First-principles data

| Formula | Space group | Method | Remark | Result |
|---|---|---|---|---|
| CsCl-type TiFe | - | RPBE + Boltzmann transport with electron-phonon scattering | the same calculation in r2SCAN missed its lab check | phonon-limited electrical resistivity at 295 K 7.95 μΩ-cm; λ_mfp at 295 K, from ρλ/ρ_e-ph 28.0 nm |
| L11 PtCu | R-3m, rhombohedral | RPBE + Boltzmann transport | the same calculation in r2SCAN missed its lab check | ρ_a(295 K), phonon-limited 3.23 μΩ-cm; phonon-limited electrical resistivity along c at 295 K 4.97 μΩ-cm; direction-averaged phonon-limited resistivity at 295 K 3.65 μΩ-cm |
| khatyrkite (CuAl2) | - | r²SCAN + Boltzmann transport | this method missed its lab check | ρ_a(295 K), phonon-limited 5.51 μΩ-cm; phonon-limited electrical resistivity along c at 295 K 5.27 μΩ-cm; direction-averaged phonon-limited resistivity at 295 K 5.43 μΩ-cm |
| NiAs-type RhTe | - | r²SCAN + Boltzmann transport | this method missed its lab check | ρ_a(295 K), phonon-limited 26.8 μΩ-cm; phonon-limited electrical resistivity along c at 295 K 21.5 μΩ-cm; direction-averaged phonon-limited resistivity at 295 K 24.7 μΩ-cm |
| Li2PdIn | F-43m, cubic | r²SCAN + Boltzmann transport | this method missed its lab check | phonon-limited electrical resistivity at 295 K 8.30 μΩ-cm; phonon-limited electrical resistivity at 373 K 10.7 μΩ-cm; phonon-limited electrical resistivity at 673 K 19.8 μΩ-cm |
| half-Heusler MgCuSn | - | RPBE + Boltzmann transport with electron-phonon scattering | the same calculation in r2SCAN missed its lab check | phonon-limited electrical resistivity at 295 K 6.73 μΩ-cm; λ_mfp at 295 K, from ρλ/ρ_e-ph 16.7 nm |
| Pt2CdZn | P4/mmm, tetragonal | RPBE + Boltzmann transport | the same calculation in r2SCAN missed its lab check | ρ_a(295 K), phonon-limited 4.70 μΩ-cm; phonon-limited electrical resistivity along c at 295 K 3.17 μΩ-cm; direction-averaged phonon-limited resistivity at 295 K 4.05 μΩ-cm |
| Al2Y | Fd-3m | RPBE + Boltzmann transport | the same calculation in r2SCAN missed its lab check | phonon-limited electrical resistivity at 295 K 31.3 μΩ-cm; phonon-limited electrical resistivity at 373 K 40.0 μΩ-cm; phonon-limited electrical resistivity at 673 K 67.5 μΩ-cm |